When Sr2SiO4 in Fddd is calculated with r2SCAN+D3(BJ)-ATM, the formation energy from the elements is -3.3 eV atom⁻¹. In the lab, Sr2SiO4 (phase not stated) shows a formation enthalpy of -2304.5 kJ/mol (298 K).
When trigonal La3As2S in P-3m1 is calculated with optPBE-vdW (remark: doubtful: it includes the strain energy of another functional's geometry), the formation energy from the elements is -1.9 eV atom⁻¹.